amorphous InZnO_x (In/Zn = 5/1), In atom (bonded to 5 O; 3.45 Å from the defect) at interstitial H (charge -1; as H on metal; nearest metals Zn at 1.7 Å, In at 2.2 Å, In at 2.4 Å, Zn at 3.1 Å and In at 3.1 Å) by LAK on r²SCAN geometries (remark: such values missed their lab check, which had only other elements; a learned potential made the glass; usually not the lowest form at this charge; includes a lasting rearrangement of the glass) => ¹¹⁵In C_Q 187 MHz
amorphous InZnO_x (In/Zn = 2/1), In atom (bonded to 6 O; 3.53 Å from the defect) at interstitial H (charge -1; as a hydroxyl; nearest metals In at 2.4 Å, In at 2.7 Å, In at 2.7 Å, In at 2.8 Å and Zn at 2.8 Å) by LAK on r²SCAN geometries (remark: such values missed their lab check, which had only other elements; a learned potential made the glass; the structure isn't a minimum in HSE06; it may ionize in a larger cell; metals trap two of the electrons, and in HSE06 such forms are almost never as stable as charge +1) => ¹¹⁵In C_Q 299 MHz